DFT results

ZrIrSn [P-62m], (11-21) surface, ending in 2 Ir over 2 Zr
functional: DFT-r2SCAN
work function: 4.16 eV

Nb2FeB2 [P4/mbm, no. 127], (100) facet, Fe-terminated, with B beneath
functional: DFT-r2SCAN
work function: 4.31 eV

Fe6AlGe [P4/mmm, no. 123], (112) facet, Fe6AlGe-terminated, with Fe6AlGe beneath
functional: DFT-r2SCAN
work function: 4.69 eV

Rh3Se8 [R-3], (11-20) surface, ending in Se over Se and Rh2Se2
functional: DFT-r2SCAN
work function: 5.09 eV

Sc4Te3Se [Cmmm], (201) surface, ending in Sc over Sc2Te3Se
functional: DFT-r2SCAN
work function: 3.05 eV

Th2Ag [I4/mcm, no. 140], (110) facet, terminated by a half-occupied layer of Th, with 2 Ag beneath
functional: DFT-r2SCAN
work function: 3.53 eV

La2Pd3AuSn2 [P3m1, no. 156], (0001) facet, Au-terminated, with La beneath
functional: DFT-r2SCAN
work function: 4.11 eV

BaCuN [C2/c, no. 15], (110) facet, N-terminated, with Ba beneath
functional: DFT-r2SCAN
work function: 2.12 eV

MnNb4S8 [P63/mmc, no. 194], (10-11) facet, terminated by a half-occupied layer of S, with 2 S and 4 Nb beneath
functional: DFT-r2SCAN
work function: 5.10 eV

Ta4GaC3 [P63/mmc, no. 194], (0001) facet, Ta-terminated, with C beneath
functional: DFT-r2SCAN
work function: 4.82 eV

bcc Fe [Im-3m], (110) surface, ending in Fe over Fe
functional: DFT-r2SCAN
work function: 4.87 eV
experiment: work function = 5.05 eV (bcc, single crystal, (110) face)

FeCoSn2 [P2/m], (001) surface, ending in half a plane of CoSn over Sn and 2 Fe
functional: DFT-r2SCAN
work function: 4.34 eV